Simulation summary

Within DFT (LDA), the Si_Ga defect (site 2 of 4) in trigonal Ga4In2P5As [P3m1] (1 of 16 replaced) (remark: doubtful: it includes the strain energy of another functional's geometry) is found to have a substitutional energy of 1.19 eV.
The Ba_Ac defect in monoclinic BiAcNa2Se4 [P2/m] (1 of 4 replaced) was studied in r²SCAN+rVV10, where its substitutional energy equals 2.26 eV.
S substituting for Se (site 2 of 3) in HgZn2Se3 [Cc] (1 in 18) was studied in r²SCAN+SOC (remark: doubtful: it includes the strain energy of another functional's geometry), where its substitutional energy equals -0.14 eV.
Within PET-MAD-S 1.6 (machine-learned potential), the As_S defect (next to 3 Sn) in monoclinic Sn3ZrS4Se4 [C2/m] (1 of 8 replaced) is found to have a substitutional energy of 1.85 eV.
Within DFT-PBEsol, the Ga_Si defect in trigonal Ni3Pd3GeSi2 [P31m] (1 of 6 replaced) is found to have a substitutional energy of 0.47 eV.
The Zr_Ta defect in rhombohedral Mo6Ta [R-3] (1 of 5 replaced) was studied in r²SCAN+rVV10+SOC (remark: doubtful: it includes the strain energy of another functional's geometry), where its substitutional energy equals 0.59 eV.
The Al_Sn defect in trigonal SnTiSe4 [P-3m1] (1 of 6 replaced) was studied in r²SCAN+D3(BJ), where its substitutional energy equals -0.71 eV.
The Ga_Pt defect in Cu3Au-type Ni3Pt (1 of 8 replaced) was studied in MACE-MPA-0 (machine-learned potential), where its substitutional energy equals -0.84 eV.
The Ag_Si defect in cubic Bi4Si3O12 [I-43d] (1 of 6 replaced) was studied in hybrid DFT (HSE06) (remark: doubtful: it includes the strain energy of another functional's geometry), where its substitutional energy equals 12.92 eV.
Within PET-OMat-S (machine-learned potential), the Ca_Sr defect in rhombohedral ZnRh2Sr3 [R-3c] (1 of 12 replaced) is found to have a substitutional energy of -0.08 eV.
Within DFT (r2SCAN), the Co_Bi defect in rhombohedral TaBiBa2O6 [R-3] (1 of 4 replaced) (remark: doubtful) is found to have a substitutional energy of 0.89 eV.
C substituting for P (next to 6 Ti) in HfTi3As2P2 [P3m1] (1 in 8) was studied in DFT (r2SCAN), where its substitutional energy equals 1.38 eV.
The S_Te defect in rock-salt SnTe (1 of 16 replaced) was studied in PET-MAD-S 1.6 (machine-learned potential), where its substitutional energy equals -0.21 eV.
Within hybrid DFT (HSE06), Zr substituting for Sn in rutile SnO2 [P42/mnm] (1 in 16) is found to have a substitutional energy of -5.36 eV.
The Li_Zn defect in tetragonal ZnCu3 [I4/mmm] (1 of 9 replaced) was studied in hybrid DFT (HSE06), where its substitutional energy equals 0.17 eV.
The Nb_Sc defect in cubic Sc4C3 [I-43d] (1 of 16 replaced) was studied in DFT-PBEsol (remark: doubtful), where its substitutional energy equals 0.81 eV.
Within MACE-MPA-0 (machine-learned potential), the Mn_Ni defect in monoclinic Au3Ni [C2/m] (1 of 8 replaced) is found to have a substitutional energy of -0.68 eV.
Within DFT-PBEsol, the Se_Te defect in tetragonal ZnNiCu2Te4 [I-42m] (1 of 16 replaced) is found to have a substitutional energy of -0.31 eV.
Within hybrid DFT (HSE06), the W_Nb defect (next to 8 Mn and 6 Nb) in tetragonal RuMn2Nb3 [P4/mmm] (1 of 12 replaced) is found to have a substitutional energy of 1.01 eV.
The Cr_V defect in trigonal VMoSe2Te2 [P3m1] (1 of 4 replaced) was studied in r²SCAN+rVV10, where its substitutional energy equals 0.93 eV.
Within DFT (r2SCAN), the Y_Sr defect in monoclinic BiAuSr2O6 [C2/m] (1 of 10 replaced) is found to have a substitutional energy of -1.50 eV.
P substituting for Sn (site 1 of 2) in CsRbMgSn [Amm2] (1 in 8) was studied in r²SCAN+D3(BJ)-ATM (remark: doubtful), where its substitutional energy equals -0.43 eV.
The Eu_Sr defect in hexagonal Pd6SrSb4 [P-6m2] (1 of 6 replaced) was studied in PET-OMat-S (machine-learned potential), where its substitutional energy equals -0.15 eV.
Within DFT (LDA), In substituting for Ga (site 3 of 7) in Ga7AlTe2Se6 [P3m1] (1 in 28) (remark: doubtful: it includes the strain energy of another functional's geometry) is found to have a substitutional energy of 0.19 eV.